DFT results

SiGe2 in Fddd | DFT (LDA) | density of electronic states g(E) within roughly 0.2 eV on either side of the Fermi level 0.441 states/eV per atom
Ag2In2GaSn3 in C222, #21 | DFT-r2SCAN (remark: doubtful) | density of electronic states g(E) within roughly 0.2 eV on either side of the Fermi level 0.323 states/eV per atom
Nb5MoRu4 in P4/mmm, #123 | SCAN | density of electronic states g(E) within roughly 0.2 eV on either side of the Fermi level 1.047 states/eV per atom
HfMnRhFe in F-43m, #216 | DFT (LDA) | density of electronic states g(E) within roughly 0.2 eV on either side of the Fermi level 0.799 states/eV per atom | average Fermi velocity 2.205 10⁵ m/s | electron spin polarization in an energy window around EF 32.62 % | largest single-site spin moment (m_max) 3.163 Bohr magnetons
Mo3Pt2NiSi3 in P3m1, #156 | DFT-PBEsol | density of electronic states g(E) within roughly 0.2 eV on either side of the Fermi level 0.601 states/eV per atom | Voigt–Reuss–Hill shear modulus 26.30 GPa | Young's modulus (Voigt–Reuss–Hill average) 75.41 GPa | elastic stiffness c11 217.5 GPa | elastic stiffness c12 190.4 GPa | elastic stiffness c13 152.6 GPa
Pb2HgSnTeSe3 in Pm, at 1.5 GPa | DFT-PBEsol | density of electronic states g(E) within roughly 0.2 eV on either side of the Fermi level 0.177 states/eV per atom
InNi4 in Immm, #71 | DFT-PBEsol | density of electronic states g(E) within roughly 0.2 eV on either side of the Fermi level 1.213 states/eV per atom | electron spin polarization in an energy window around EF -48.33 % | largest single-site spin moment (m_max) 0.449 Bohr magnetons
FeSi in P21/c | r2SCAN+rVV10 | density of electronic states g(E) within roughly 0.2 eV on either side of the Fermi level 0.491 states/eV per atom | electron spin polarization in an energy window around EF -80.43 % | largest single-site spin moment (m_max) 1.119 Bohr magnetons
Nb2V2B3 in C2/m, #12 | DFT-r2SCAN | density of electronic states g(E) within roughly 0.2 eV on either side of the Fermi level 0.415 states/eV per atom
Ta2WS4Te2 in P3m1 | HSE06+D3(BJ) | density of electronic states g(E) within roughly 0.2 eV on either side of the Fermi level 0.514 states/eV per atom
SrPdFeAl5 in Imm2, #44 | DFT (LDA) | density of electronic states g(E) within roughly 0.2 eV on either side of the Fermi level 0.651 states/eV per atom | electron spin polarization in an energy window around EF -12.25 % | largest single-site spin moment (m_max) 0.554 Bohr magnetons
Mo2VSi2 in P4/mbm, #127 | DFT-PBEsol | density of electronic states g(E) within roughly 0.2 eV on either side of the Fermi level 0.840 states/eV per atom
Sc3IrCu2Al3 in P-62m, #189 | AM05 | density of electronic states g(E) within roughly 0.2 eV on either side of the Fermi level 0.939 states/eV per atom
MoHf2Se3Te3 in P3m1, #156, in the MoW2Se3Te3 lattice | vdW-DF-cx | density of electronic states g(E) within roughly 0.2 eV on either side of the Fermi level 0.339 states/eV per atom
calcium iridate in P6322, #182, ε_biax = +1.5% in the (0001) plane, all other strains zero | DFT-PBEsol | density of electronic states g(E) within roughly 0.2 eV on either side of the Fermi level 0.563 states/eV per atom | elastic strain energy 3.887 meV atom⁻¹ | average in-plane normal stress (+ tensile, − compressive) 3.120 GPa
Ni5Si in P-62m, #189 | DFT-PBEsol | density of electronic states g(E) within roughly 0.2 eV on either side of the Fermi level 1.246 states/eV per atom
neptunium in P4/nmm, #129, ε_biax = +3.6% in the (001) plane, all other strains zero | SOGGA11 | density of electronic states g(E) within roughly 0.2 eV on either side of the Fermi level 2.493 states/eV per atom | average Fermi velocity 1.786 10⁵ m/s | elastic strain energy 94.93 meV atom⁻¹ | average in-plane normal stress (+ tensile, − compressive) 22.71 GPa
alpha′-Ag3In, +1.2% [111] uniaxial strain | DFT-HSE06 | density of electronic states g(E) within roughly 0.2 eV on either side of the Fermi level 0.250 states/eV per atom | average Fermi velocity 14.56 10⁵ m/s
WAs2 in Cmc21, -1.5% uniaxial strain along [001], other dimensions held | DFT-HSE06 | density of electronic states g(E) within roughly 0.2 eV on either side of the Fermi level 0.118 states/eV per atom
Cr2Pd3Pt5 in Pm, #6, ferromagnetic (001) sheets with alternating magnetization | OFR2 | density of electronic states g(E) within roughly 0.2 eV on either side of the Fermi level 1.203 states/eV per atom | largest single-site spin moment (m_max) 2.919 Bohr magnetons | energy difference ΔE relative to the ferromagnetically initialised solution -149.4 meV per Cr atom
TiRuRhTl in F-43m | LDA (VWN) | density of electronic states g(E) within roughly 0.2 eV on either side of the Fermi level 0.200 states/eV per atom | average Fermi velocity 3.370 10⁵ m/s
Sr2MgGeN in P21/m, #11 | rev-vdW-DF2 (remark: doubtful) | density of electronic states g(E) within roughly 0.2 eV on either side of the Fermi level 0.526 states/eV per atom
Nb2BiS6 in C2/m, #12 | DFT-r2SCAN | density of electronic states g(E) within roughly 0.2 eV on either side of the Fermi level 0.138 states/eV per atom
Ba2AgPd3Zn4 in C222, #21 | DFT-PBEsol | density of electronic states g(E) within roughly 0.2 eV on either side of the Fermi level 0.483 states/eV per atom